1. inverse trirutile WCr2O6 in P42/mnm, neutral V_Cr, pure-element reservoirs, 36-atom supercell: r²SCAN (remark: not the ground state; doubtful) ΔEf 6.67 eV
2. Ti2Al2Hf2C5 in R-3m, neutral Hf vacancy, 33-atom cell, from the pure elements: r²SCAN+SOC (remark: doubtful: it includes the strain energy of another functional's geometry) ΔEf 6.60 eV
3. Ga5Al3P5As3 in P1, Zn substituting for Al (next to 1 As, 1 Ga and 2 P), 1 in 6: r²SCAN+SOC (remark: doubtful: it includes the strain energy of another functional's geometry) ΔE_sub 0.97 eV
4. ZnCo4Hf5 (110) surface in P4/mmm, 8.9-Å-thick slab: HISS (remark: doubtful) E_vac − EF 4.13 eV
5. rock-salt SnTe in Fm-3m, Mn substituting for Sn, 1 in 16: PBEsol ΔE_sub 0.94 eV
6. SnCl2 in C2/m, neutral Sn interstitial, 27-atom cell: r²SCAN+rVV10 maximum change in position of a host atom 1.448 Å
7. VBa3O6 in Cmc21: r²SCAN formation energy per atom -2.81 eV/atom
8. TiCr3C2Si2 in P3m1, Ge substituting for C (next to 3 Cr and 3 Ti), 1 in 8: r²SCAN (remark: doubtful) density of states within about 0.4 eV of the Fermi energy 0.575 states/eV per atom, spin polarization around the Fermi energy -2.36 %, cell spin magnetic moment 8.951 μB, maximum local spin moment 2.198 μB
9. Cu2GeTe3 in Cc, neutral V_Te (site 3 of 3), pure-element reservoirs, 36-atom supercell: PET-OMat-S (machine-learned potential) ΔEf 1.34 eV
10. MoNiP in Pnma, (010) surface, 10.9 Å film: PBEsol surface energy 2.32 J/m2
11. PdN2O6 in P21/c, two-dimensional crystal, 1L: HISS computed minimum direct band gap 4.830 eV, directionally averaged hole effective mass (harmonic mean) 2.584 mₑ
12. ScY2N3 (010) surface in Immm, 4.8-Å-thick slab: MS-PBEl ionization potential 2.83 eV
13. LiO in C2/m, Mg_Li, dopant: Mg, 12.5%: HSE06 length of lattice vector a 5.663 Å, b-axis lattice constant 3.493 Å, length of lattice vector c 4.018 Å, average distance from the impurity site to the 5 nearest atoms 2.020 Å, lattice volume change on a per-atom basis 6.309 %
14. ordered Sr0.5Ca0.5LaAgTe3 in Pm: r²SCAN average distance d_avg from Ca to the 6 nearest atoms 3.200 Å, average distance d_avg from Sr to the 6 nearest atoms 3.281 Å
15. MgZrNb2O8 in P2, neutral Nb vacancy (site 2 of 2), 48-atom cell, from the pure elements: SevenNet-0 (machine-learned potential) ΔEf 16.17 eV
16. Cu2Rh5 in Immm: HSE12 computed band-gap energy 0.00 eV
17. Li8S3O in Pm-3m: PBEsol crystallographic density Dx 1.762 g/cc, mean nearest-neighbour distance 2.239 Å, length of lattice vector a 5.407 Å, average distance d_avg from S to the 8 nearest atoms 2.397 Å, average distance d_avg from O to the 8 nearest atoms 2.186 Å
18. Cu4Ag2Pt (11-20) surface in R3m, 6.8-Å-thick slab: N12 density of states within about 0.2 eV of the Fermi energy 0.405 states/eV per atom
19. IrCr5 in P4/mmm: optB88-vdW density of states within about 0.2 eV of the Fermi energy 0.963 states/eV per atom, spin polarization around the Fermi energy 8.14 %, maximum local spin moment 0.656 μB
20. Pb7SSe5Te in Cm, neutral V_Se (site 2 of 5), pure-element reservoirs, 42-atom supercell: LDA (remark: doubtful: it includes the strain energy of another functional's geometry) ΔEf 2.45 eV
21. AgRhTe4 in P2/m, Cd_Ag, 1 in every 4 substituted: optPBE-vdW density of states within about 0.4 eV of the Fermi energy 0.406 states/eV per atom
22. SnTi2Pb3O9 in Pmm2, neutral V_O (site 3 of 6), 30-atom supercell: PBEsol computed largest energy gap near the Fermi level 1.647 eV, computed ε(lowest unoccupied) − ε(highest occupied) 0.063 eV
23. Au2CsP (010) surface in Cmcm, 21.6-Å-thick slab: HSE06 electron affinity 1.84 eV
24. RhV4 in C2/m: r²SCAN smallest interatomic separation 2.478 Å
25. BiIn2SbTe6 in Cm, neutral Cu interstitial, 30-atom cell, from the pure elements: PET-OMAD-S (machine-learned potential) (remark: doubtful: it includes the strain energy of another functional's geometry) ΔEf 0.28 eV
26. K2SeSO8 in P1: MACE-MPA-0 (machine-learned potential) formation energy per atom -1.39 eV/atom
27. RbSnCl3 in R-3: r²SCAN length of lattice vector a 8.185 Å, length of lattice vector c 19.35 Å
28. ZnCo3 (10-10) surface in R-3m, 4.3-Å-thick slab: HSEsol E_vac − EF 4.45 eV
29. L12 Pd3Ti, Ni_Ti, 1 in every 8 substituted: r²SCAN ΔE_sub 2.22 eV
30. ordered Cd0.2Zn0.8Se0.4Te0.6 (11-20) surface in R3m, 8.4-Å-thick slab: TM computed band-gap energy 1.82 eV
31. Pd2Sc5As in Fmmm, neutral Sc_i, 32-atom supercell: PBEsol density of states within about 0.4 eV of the Fermi energy 0.992 states/eV per atom
32. Cu6NiCo (11-20) surface in R3m, 5.0-Å-thick slab: r²SCAN total magnetic moment per atom 0.35 μB per atom